At the DFT (r2SCAN) level, VWCrO6 in P-421m (remark: doubtful: it includes the strain energy of another functional's geometry) shows an E_f of -2.44 eV atom⁻¹.

At the DFT-PBEsol level, NbAlPb2O6 in Amm2 shows an E_f of -2.21 eV atom⁻¹.

At the DFT (LDA) level, PtCuSn2 in P-3m1 (remark: doubtful: it includes the strain energy of another functional's geometry) shows an E_f of -0.35 eV atom⁻¹.

According to DFT-PBEsol, HfSi3C2Ge2 in P3m1 has an E_f of 0.11 eV atom⁻¹.

According to DFT-PBEsol, Ti3NbCo8 in P-4m2 has an E_f of -0.31 eV atom⁻¹.

According to MACE-MPA-0 (machine-learned potential), NbBiPb2O6 in Pmm2 (remark: doubtful: it includes the strain energy of another functional's geometry) has an E_f of -1.74 eV atom⁻¹.

According to DFT-PBEsol, NiCoPt2Si4 in Pm has an E_f of -0.70 eV atom⁻¹.

According to SevenNet-l3i5 (machine-learned potential), LaLuIn2O6 in I-42m has an E_f of -2.32 eV atom⁻¹.

According to DFT-PBEsol, CSn3O8 in R3m has an E_f of -0.98 eV atom⁻¹.

According to r2SCAN+rVV10, MnFe6Pt in P4/mmm (remark: doubtful: it includes the strain energy of another functional's geometry) has an E_f of -0.06 eV atom⁻¹.

At the rev-vdW-DF2 level, ordered Sn0.5Ge0.5O in Cm shows an E_f of -1.26 eV atom⁻¹.

According to MS2, rock-salt TaC in Fm-3m has an E_f of -0.59 eV atom⁻¹. Experimentally, TaC (Fm-3m) has a formation enthalpy of -142 kJ/mol (298 K).